Calculated properties

MoO2Cl2 adsorbed on a full inhibitor layer of (dimethylamino)trimethylsilane (bound by SiMe3(NMe2) → SiC5H14N* + ½ H2; 1.9 per nm²) on clean Ir(111) (1.59 nm² supercell) was studied in optB88-vdW//r²SCAN+rVV10 (remark: not checked against measurements), where its energy of molecular adsorption, with negative values meaning bound equals -0.80 eV.
Within transition-state theory on ωB97M-V//r²SCAN+rVV10, the reaction O-H* + HfCpCl3 → O-Hf(C5H5)Cl2* + HCl (HfCpCl3 = trichloro(cyclopentadienyl)hafnium) at a full inhibitor layer of acetic acid (bound by AcOH + OH* → C2H3O2* + H2O; 6.7 per nm²), less one molecule per cell, on amorphous HfO2 with 6.7 OH per nm² (1.19 nm² cell, gas at 10 Pa) (remark: not checked against measurements; a surface atom is drawn up, over an unknown barrier; from a constrained structure, not a true saddle; one patch of a glass that a learned potential made; with estimated vibrations) is found to have a log10 of the net rate per site in s⁻¹ at 150 °C, ignoring competing reactions of -15.9, a log10 of the net rate per site in s⁻¹ at 250 °C, ignoring competing reactions of -12.3 and a log10 of the net rate per site in s⁻¹ at 350 °C, ignoring competing reactions of -10.8.
Within transition-state theory on rev-vdW-DF2//r²SCAN+rVV10, the reaction MoCl5 → MoCl4* + Cl* on 0.50 ML O/Mo(110) in the (2×1) phase (3-fold hollow sites) (in-plane cell area 1.12 nm², pressure of the gas 10 Pa) (remark: this method missed its lab check on sticking probabilities; a higher saddle may lie on the way; an upper limit; no saddle was found) is found to have a log10 γ (γ = reaction probability per collision) at 250 °C of 0.0.
The reaction Si-H* + SiCl4 → Si-Cl* + SiHCl3 on Si0.5Ge0.5(100)-(2×1), with one H on each dimer atom (1.22 nm² cell, gas at 10 Pa) was studied in transition-state theory on optB88-vdW//r²SCAN+rVV10 (remark: r2SCAN+rVV10 missed its lab check on sticking probabilities; one random arrangement of the alloy; with estimated vibrations), where its log10 of the net rate per site in s⁻¹ at 150 °C, ignoring competing reactions equals -13.3, its log10 of the net rate per site in s⁻¹ at 250 °C, ignoring competing reactions equals -10.7, its log10 of the net rate per site in s⁻¹ at 350 °C, ignoring competing reactions equals -8.9 and its log10 of the net rate per site in s⁻¹ at 450 °C, ignoring competing reactions equals -7.6.
The reaction Ru(EtCp)(dmpd) → Ru(EtCp)* + dmpd* (Ru(EtCp)(dmpd) = (2,4-dimethylpentadienyl)(ethylcyclopentadienyl)ruthenium) on clean Co(0001) (0.84 nm² supercell) was studied in RPBE//r²SCAN+rVV10 (remark: r2SCAN+rVV10 missed its lab check on barriers; a lower, reacted state exists; crowded by its periodic images), where its activation barrier from the adsorbed state equals 1.28 eV.
Within transition-state theory on ωB97M-V//r²SCAN+rVV10, the reaction [C8H17O3P]H* + HfCl4 → [C8H17O3P]HfCl3* + HCl at a full inhibitor layer of octylphosphonic acid (bound by OctPO3H2 + OH* → PC8H18O3* + H2O; 4.1 per nm²), less one molecule per cell, on amorphous SiO2 with 4.1 OH/nm² (in-plane cell area 1.45 nm², pressure of the gas 10 Pa) (remark: not checked against measurements; a higher saddle may lie on the way; from a constrained structure, not a true saddle; one patch of a glass that a learned potential made; the products lie above the transition state; the reference layer relaxed to a lower form; the separated products may be too high; the slab has a lower form; with estimated vibrations) is found to have a log10 of the net rate per site in s⁻¹ at 150 °C, ignoring competing reactions of 4.1, a log10 of the net rate per site in s⁻¹ at 250 °C, ignoring competing reactions of 3.8 and a log10 of the net rate per site in s⁻¹ at 350 °C, ignoring competing reactions of 3.3.
Within transition-state theory on ωB97M-V//r²SCAN+rVV10, H2O adsorbed on a full inhibitor layer of ethanol (bound by EtOH + OH* → C2H5O* + H2O; 3.4 per nm²) on W native oxide, modeled as a-WO3 with 4.1 OH/nm² (1.46 nm² supercell) (remark: r2SCAN+rVV10 missed its lab check on layers' densities and losses; one patch of a glass that a learned potential made) is found to have an Arrhenius E_a for molecular desorption at 250 °C of 0.40 eV, a lg(k_des/s⁻¹), molecular desorption, T = 150 °C of 11.6 and a lg(k_des/s⁻¹), molecular desorption, T = 250 °C of 12.6.
Within transition-state theory on rev-vdW-DF2//r²SCAN+rVV10, the reaction C4H4N* + H2 → pyrrole + H* at a full inhibitor layer of pyrrole (bound by pyrrole → C4H4N* + ½ H2; 3.9 per nm²) on clean TiN(100) surface (in-plane cell area 1.78 nm², pressure of the gas 10 Pa) (remark: r2SCAN+rVV10 missed its lab check on layers' densities and losses; a lower path may exist; includes a rearrangement of the surface) is found to have a log10 of the net rate per site in s⁻¹ at 150 °C, ignoring competing reactions of -7.9, a log10 of the net rate per site in s⁻¹ at 250 °C, ignoring competing reactions of -5.9, a log10 of the net rate per site in s⁻¹ at 350 °C, ignoring competing reactions of -4.6 and a log10 of the net rate per site in s⁻¹ at 450 °C, ignoring competing reactions of -3.6.
Within transition-state theory on r²SCAN+rVV10, (tert-butylimido)tris(dimethylamido)tantalum adsorbed on a full inhibitor layer of butanethiol (bound by BuSH → C4H9S* + ½ H2; 6.1 per nm²), less one molecule per cell, on clean W(110) (1.48 nm² supercell) (remark: not checked against measurements; the reference layer relaxed to a lower form; with estimated vibrations) is found to have a lg(k_des/s⁻¹), molecular desorption, T = 150 °C of 12.3.
Within r²SCAN+rVV10, the reaction Ru(dmbd)(CO)3 → Ru(dmbd)(CO)2* + CO* (Ru(dmbd)(CO)3 = tricarbonyl(2,3-dimethylbutadiene)ruthenium) on clean distorted cubic-phase TaN(100) (1.54 nm² supercell) (remark: a structure isn't fully relaxed; an unconfirmed saddle; the ideal slab's distortion is peculiar to this cell) is found to have a d_TS(Ru–C) of the bond cleaved in the reaction of 2.50 Å and a lower limit of the transition-state imaginary frequency of 21 1/cm.
Within transition-state theory on optB88-vdW//r²SCAN+rVV10, the reaction Si-H* + MoCl5 → Si-MoCl4* + HCl on Si(110):H with one Si–H bond per top-layer atom (in-plane cell area 1.25 nm², pressure of the gas 10 Pa) (remark: r2SCAN+rVV10 missed its lab check on sticking probabilities; a spin crossing wasn't calculated) is found to have a log10 of the net rate per site in s⁻¹ at 150 °C, ignoring competing reactions of -6.5, a log10 of the net rate per site in s⁻¹ at 250 °C, ignoring competing reactions of -4.9, a log10 of the net rate per site in s⁻¹ at 350 °C, ignoring competing reactions of -3.7 and a log10 of the net rate per site in s⁻¹ at 450 °C, ignoring competing reactions of -2.9.
Tricarbonyl(trimethylenemethane)ruthenium adsorbed on a full inhibitor layer of diethyl sulfide (bound by Et2S → C2H5S* + C2H5*; 2.5 per nm²) on clean Ru(0001) (1.57 nm² supercell) was studied in transition-state theory on optB88-vdW//r²SCAN+rVV10 (remark: not checked against measurements; with estimated vibrations), where its Arrhenius E_a for molecular desorption at 250 °C equals 0.72 eV, its lg(k_des/s⁻¹), molecular desorption, T = 150 °C equals 9.0, its lg(k_des/s⁻¹), molecular desorption, T = 250 °C equals 10.6 and its lg(k_des/s⁻¹), molecular desorption, T = 350 °C equals 11.7.
The reaction [C2H3O2]* + Hf(OiPr)4 → OiPr* + [C2H3O2]Hf(OiPr)3* (Hf(OiPr)4 = tetraisopropoxohafnium) at a full inhibitor layer of acetic acid (bound by AcOH → C2H3O2* + ½ H2; 6.7 per nm²), less one molecule per cell, on bare Cu(111) (1.48 nm² cell, gas at 10 Pa) was studied in transition-state theory on rev-vdW-DF2//r²SCAN+rVV10 (remark: not checked against measurements; an unconfirmed saddle; the product can fall back, so it assumes a further step that takes 1 s; with estimated vibrations), where its log10 of the net rate per site in s⁻¹ at 150 °C, ignoring competing reactions equals -9.5, its log10 of the net rate per site in s⁻¹ at 250 °C, ignoring competing reactions equals -10.7 and its log10 of the net rate per site in s⁻¹ at 350 °C, ignoring competing reactions equals -11.5.
The reaction F* + Hf(MeCp)2Me(OMe) → OMe* + Hf(MeCp)2MeF (Hf(MeCp)2Me(OMe) = methoxo(methyl)bis(methylcyclopentadienyl)hafnium) on amorphous Si3N4 with F and NH surface densities of 4.3 and 4.3 nm⁻², respectively (in-plane cell area 1.16 nm², pressure of the gas 10 Pa) was studied in transition-state theory on ωB97M-V//r²SCAN+rVV10 (remark: r2SCAN+rVV10 missed its lab check on sticking probabilities; a higher saddle may lie on the way; its edge-sharing tetrahedra may be unusually reactive; one patch of a glass that a learned potential made; the slab has a lower form), where its log10 of the surface reaction rate constant relative to the adsorbed state, k in s⁻¹, T = 250 °C equals 0.5.
The reaction Mo(NtBu)2(NMe2)* + H2 → MoH(NtBu)2* + HNMe2 on Cu2O(100) with 5.6 bridging OH per nm² (a model of copper's native oxide), carrying the product of O-H* + Mo(NtBu)2(NMe2)2 → O-Mo(NtBu)2(NMe2)* + HNMe2 (in-plane cell area 1.43 nm², pressure of the gas 10 Pa) was studied in transition-state theory on optB88-vdW//r²SCAN+rVV10 (remark: not checked against measurements; a higher saddle may lie on the way; an approximate top, which may be no true saddle), where its Arrhenius activation energy of the reaction from the adsorbed state at 250 °C equals 0.92 eV, its log10 of the surface reaction rate constant relative to the adsorbed state, k in s⁻¹, T = 250 °C equals 1.6, its log10 of the backward rate constant (s⁻¹) at 250 °C equals 7.0 and its log10 γ (γ = reaction probability per collision) at 250 °C equals -11.3.
Within transition-state theory on HSE06-D3(BJ)//r²SCAN+rVV10, H2 adsorbed on a full inhibitor layer of butyl(dimethylamino)dimethylsilane (bound by SiMe2(nBu)(NMe2) + H* → SiC6H15* + C2H7N; 2.7 per nm²) on amorphous Al2O3 with 7.2 OH/nm² (in-plane cell area 1.11 nm², pressure of the gas 10 Pa) (remark: r2SCAN+rVV10 missed its lab check on layers' densities and losses; one patch of a glass that a learned potential made; the slab has a lower form) is found to have a log10 of the fractional coverage of physisorbed or chemisorbed intact molecules in equilibrium with the gas at 250 °C, not counting reactions of -9.2.
The initial uptake of (cyclopentadienyl)trimethoxohafnium with no inhibitor on bare Cu(111) versus amorphous SiO2 with 4.1 OH per nm² (precursor at 10 Pa) was studied in transition-state theory on optB88-vdW//r²SCAN+rVV10 (no better than guessing on published processes) (remark: r2SCAN+rVV10 missed its lab check on sticking probabilities; first steps on ideal surfaces, not a film's selectivity; one patch of a glass that a learned potential made; the limits are for a further step that takes 1 s or no time; the slab has a lower form; this approach missed its lab check on selectivity), where its lower bound on log10 of the ratio of uptake rates, Cu(111) to SiO2, at 150 °C equals -5.4 and its lower bound on log10 of the ratio of uptake rates, Cu(111) to SiO2, at 350 °C equals -7.3.
Within transition-state theory on r²SCAN+rVV10, tetrakis(dimethylamido)hafnium adsorbed on a full inhibitor layer of 3-hexyne (bound by hexyne → C6H10*; 0.6 per nm²) on disordered RuO2 layer on Ru(0001), with 3.8 OH per nm² (a model of ruthenium's native oxide) (1.57 nm² cell) (remark: not checked against measurements; one patch of a glass that a learned potential made; with estimated vibrations) is found to have an Arrhenius E_a for molecular desorption at 250 °C of 3.14 eV, a log10 A (s⁻¹), molecular desorption, 250 °C of 22.2, a lg(k_des/s⁻¹), molecular desorption, T = 150 °C of -15.2, a lg(k_des/s⁻¹), molecular desorption, T = 250 °C of -8.0 and a lg(k_des/s⁻¹), molecular desorption, T = 350 °C of -3.2.
Tetrakis(dimethylamido)hafnium adsorbed on a full inhibitor layer of ethanol (bound by EtOH + OH* → C2H5O* + H2O; 5.7 per nm²), less one molecule per cell, on w-CoO(0001) with a bridging OH density of 5.7 × 10¹⁴ cm⁻² (Co native oxide model) (in-plane cell area 1.40 nm², pressure of the gas 10 Pa) was studied in transition-state theory on rev-vdW-DF2//r²SCAN+rVV10 (remark: not checked against measurements; this method nearly closes the oxide's gap; with estimated vibrations), where its log10 of the fractional coverage of physisorbed or chemisorbed intact molecules in equilibrium with the gas at 250 °C, not counting reactions equals -10.7.
Within transition-state theory on rev-vdW-DF2//r²SCAN+rVV10, methoxo(methyl)bis(methylcyclopentadienyl)hafnium adsorbed on a-Si2N2O with NH2, OH and NH surface densities of 1.7, 3.4 and 3.4 nm⁻² (1.18 nm² supercell) (remark: not checked against measurements; one patch of a glass that a learned potential made; the slab has a lower form) is found to have an Arrhenius E_a for molecular desorption at 250 °C of 0.93 eV, a lg(k_des/s⁻¹), molecular desorption, T = 150 °C of 7.8, a lg(k_des/s⁻¹), molecular desorption, T = 250 °C of 9.9, a lg(k_des/s⁻¹), molecular desorption, T = 350 °C of 11.3 and a lg(k_des/s⁻¹), molecular desorption, T = 450 °C of 12.3.
The reaction [C4H12NSi]* + Ru(tmm)(CO)3 → [C4H12NSi]Ru(tmm)(CO)2* + CO (Ru(tmm)(CO)3 = tricarbonyl(trimethylenemethane)ruthenium) at a full inhibitor layer of bis(dimethylamino)dimethylsilane (bound by SiMe2(NMe2)2 + H* → SiC4H12N* + C2H7N; 2.0 per nm²), less one molecule per cell, on amorphous MoO3 with 4.1 OH per nm² (a model of molybdenum's native oxide) (1.46 nm² cell, gas at 10 Pa) was studied in transition-state theory on rev-vdW-DF2//r²SCAN+rVV10 (remark: not checked against measurements; from a constrained structure, not a true saddle; its electronic state is in doubt; one patch of a glass that a learned potential made; with estimated vibrations), where its log10 of the surface reaction rate constant relative to the adsorbed state, k in s⁻¹, T = 250 °C equals -5.5.